First-principles data

| Crystal | Space group | Theory | Magnetic moment [μB per atom] |
|---|---|---|---|
| MnAlB | C2/m | DFT-r2SCAN | 0.00 |